{"formula": "AuFeSrP", "sg": "P4/nmm", "xc": "r2SCAN", "V/N [Å³/atom]": 21}
{"formula": "AlIn2MgBa", "sg": "I-4m2", "xc": "r2SCAN", "V/N [Å³/atom]": 28}
{"formula": "Co3Rb2Se4", "sg": "Fmmm", "xc": "r2SCAN+rVV10", "V/N [Å³/atom]": 24}
{"formula": "AuAg5Ca6", "sg": "Cmmm", "xc": "r2SCAN", "V/N [Å³/atom]": 25}
{"formula": "PtScSi", "sg": "P-6m2", "xc": "r2SCAN", "V/N [Å³/atom]": 17}
{"formula": "Sn2Pt3Mg2", "sg": "R3m", "xc": "r2SCAN", "V/N [Å³/atom]": 18}
{"formula": "Ga2Ca3Cl8", "sg": "C2/m", "xc": "r2SCAN+rVV10", "V/N [Å³/atom]": 30}
{"formula": "RuGdO4", "sg": "C2/c", "xc": "r2SCAN", "V/N [Å³/atom]": 12}
{"formula": "In3CoY4", "sg": "P4/mmm", "xc": "r2SCAN", "V/N [Å³/atom]": 25}
{"formula": "Ni11YSi", "sg": "C2/m", "xc": "r2SCAN", "V/N [Å³/atom]": 12}
{"formula": "Zn5Pd2Rh", "sg": "I4/mmm", "xc": "r2SCAN", "V/N [Å³/atom]": 14}
{"formula": "C8H13Br2NO4", "sg": "P21", "xc": "r2SCAN+rVV10", "V/N [Å³/atom]": 10}
{"formula": "Cu8Pt", "sg": "I4/mmm", "xc": "r2SCAN", "V/N [Å³/atom]": 12}
{"formula": "Pd3Se", "sg": "Cmcm", "xc": "r2SCAN", "V/N [Å³/atom]": 17}
{"formula": "Pa2SI8", "sg": "C2/m", "xc": "r2SCAN+rVV10", "V/N [Å³/atom]": 48}
{"formula": "Pt2Ni2TiHf2As4", "sg": "Pm", "xc": "r2SCAN", "V/N [Å³/atom]": 16}
{"formula": "MgBiRbSe3", "sg": "P21/m", "xc": "r2SCAN+rVV10", "V/N [Å³/atom]": 32}
{"formula": "Rh2Mn3Se8", "sg": "C2/m", "xc": "r2SCAN", "V/N [Å³/atom]": 22}
{"formula": "In6GaSn5", "sg": "Immm", "xc": "r2SCAN", "V/N [Å³/atom]": 27}
{"formula": "Ca3Fe2Hf2SiO12", "sg": "I41/acd", "xc": "r2SCAN+U", "V/N [Å³/atom]": 12}
{"formula": "BiCaSr", "sg": "P4/nmm", "xc": "r2SCAN+rVV10", "V/N [Å³/atom]": 35}
{"formula": "PtTl2Rb2O6", "sg": "C2/m", "xc": "r2SCAN", "V/N [Å³/atom]": 17}
{"formula": "YPbF7", "sg": "P21", "xc": "r2SCAN", "V/N [Å³/atom]": 16}
{"formula": "Ga4Au4Mg3", "sg": "Immm", "xc": "r2SCAN", "V/N [Å³/atom]": 18}
{"formula": "IrRhBa2N2", "sg": "Pmmm", "xc": "r2SCAN", "V/N [Å³/atom]": 21}
{"formula": "ScCuLa2S5", "sg": "Pnma", "xc": "r2SCAN", "V/N [Å³/atom]": 21}
{"formula": "Sn2Pd5Y2", "sg": "P4/mmm", "xc": "r2SCAN", "V/N [Å³/atom]": 20}
{"formula": "NaPbAs", "sg": "P63mc", "xc": "r2SCAN+rVV10", "V/N [Å³/atom]": 28}
{"formula": "CdF4", "sg": "C2/m", "xc": "r2SCAN+rVV10", "V/N [Å³/atom]": 13}
{"formula": "CoK2Cl4F2", "sg": "C2/m", "xc": "r2SCAN+U", "V/N [Å³/atom]": 22}
{"formula": "Sn3Rh4La2Ca", "sg": "P-4m2", "xc": "r2SCAN", "V/N [Å³/atom]": 22}
{"formula": "PtIrLa2", "sg": "Amm2", "xc": "r2SCAN", "V/N [Å³/atom]": 25}